4H-SiC (0001)–Sc3Si5 interface by r2SCAN with HSE06 band edges (remark: this method failed its lab check) -> n-SBH 1.30 eV, p-SBH 1.84 eV
Ag2ZnSiS4 (010) contacted by TaNi3 (001) by r2SCAN+rVV10 with HSE06 band edges (remark: this method failed a lab check: a barrier's change between two metals on one substrate) -> n-SBH 1.20 eV, p-SBH 1.78 eV
Ni2Ge on Ge(110) by r2SCAN with HSE06 band edges -> n-SBH 0.66 eV, p-SBH -0.01 eV
Ga2AsP (110)–Ti2AlC interface by r2SCAN with HSE06 band edges (remark: this method failed a lab check: a barrier's change between two contacts on one III–V crystal; this method failed a lab check: a barrier's change between two nitrides or other such compounds on Si or Ge) -> n-SBH 0.80 eV, p-SBH 1.01 eV
Ag(111) on Li3PO4(010) (lithiophosphate structure) by r2SCAN+rVV10 with HSE06 band edges -> n-SBH 4.54 eV
BaSO4 (100) (baryte type)/Ni (001) interface by r2SCAN+rVV10 with HSE06 band edges -> n-SBH 3.24 eV
ScNi2Ga on GaN(000-1) by r2SCAN with HSE06 band edges (remark: this method failed its lab check) -> n-SBH 0.77 eV, p-SBH 2.38 eV
O-terminated diamond (111)–Sb interface by r2SCAN with HSE06 band edges (remark: this method failed its lab check) -> n-SBH 4.29 eV, p-SBH 1.01 eV
LiNbO3 (11−20) (lithium niobate type)/Nb (110) interface by r2SCAN+rVV10 with HSE06 band edges -> n-SBH 0.91 eV
interface between a-Ga0.7In0.3O1.09N0.27 and GaN by r2SCAN with hybrid band edges (remark: a learned potential made the glass; this method failed a lab check: barrier for electrons) -> conduction-band edge of the insulator above that of the semiconductor -0.729 eV
O-terminated diamond (110)–Mo3Ge interface by r2SCAN with HSE06 band edges (remark: this method failed its lab check) -> n-SBH 3.29 eV, p-SBH 2.01 eV
Si (110)–NiSi2 interface, with segregated Se by r2SCAN with HSE06 band edges (remark: this method failed its lab check) -> n-SBH 0.27 eV, p-SBH 0.85 eV